When monoclinic ordered Sn₀.₅Ge₀.₅ [C2/m, monoclinic] is calculated with PBEsol, the formation energy is 0.0 eV/atom. We ran PBEsol on tetragonal Zr₂AuAg [P4mm, tetragonal] and found that its formation energy is -0.4 eV/atom. We ran WC on triclinic LiAg₃Cd₂Ge₂Se₆Te₂ [P1, triclinic] (remark: doubtful: it includes the strain energy of another functional's geometry) and found that its formation energy is -0.3 eV/atom. When MnFe4Ni2Ga [Amm2] is calculated with PBEsol (remark: doubtful), the formation energy is -0.1 eV/atom. We ran LDA on orthorhombic CoNiSi₄ [Pmmn, orthorhombic] (remark: doubtful: it includes the strain energy of another functional's geometry) and found that its formation energy is -0.5 eV/atom. When FeGa2Al6 [P-62m] is calculated with LDA (remark: doubtful: it includes the strain energy of another functional's geometry), the formation energy is -0.2 eV/atom. When monoclinic HfAg₄Au₄ [Cm, monoclinic] is calculated with vdW-DF2 (remark: doubtful: it includes the strain energy of another functional's geometry), the formation energy is 0.0 eV/atom. We ran r2SCAN+D3(BJ) on triclinic ordered Al₁.₅In₀.₅Se₅ [P1, triclinic] and found that its formation energy is -0.6 eV/atom. When orthorhombic CaAu₅GaGe [Imm2, orthorhombic] is calculated with r2SCAN+SOC (remark: doubtful: it includes the strain energy of another functional's geometry), the formation energy is -0.3 eV/atom. We ran PBEsol on tetragonal Sc₈Ru₂ZnCu [I4/mmm, tetragonal] and found that its formation energy is -0.3 eV/atom. We ran rVV10 on monoclinic TaMo₂S₆ [Cm, monoclinic] and found that its formation energy is -1.0 eV/atom. We ran r2SCAN+D3(BJ) on trigonal ScSiTe₃ [P-31m, trigonal] and found that its formation energy is -0.8 eV/atom.